Simulation summary

| formula | system | method | remark | result |
|---|---|---|---|---|
| surface reaction between MoOF₄* and SiH₃* giving MoOF₃* and SiH₃F* on molybdenum (110) | - | r2SCAN+rVV10//rev-vdW-DF2 | this method puts whole depositions too far uphill | reaction energy for separately adsorbed reactants and products -0.73 eV |
| clean Ru(0001) | reaction Hf(NO3)4 → HfN4O12* (with its ring open) at a full inhibitor layer of aniline (bound by aniline → C6H6N* + ½ H2; 1.9 per nm²), slab cell with a surface area of 1.57 nm² | optB88-vdW//r2SCAN+rVV10 | not checked against measurements | reaction energy to the adsorbed products, relative to the separated reactants -4.68 eV |